First-principles data

TiVC2, (11-20) film, about 7 Å thick (on the ordered crystal's own axes), with Cr for the outermost V / DFT (PBEsol) / DOS within ~0.2 eV of EF 0.427 states/eV per atom / spin polarization ratio near the Fermi energy 49.74 % / highest spin magnetic moment among all atomic sites 1.660 μ_B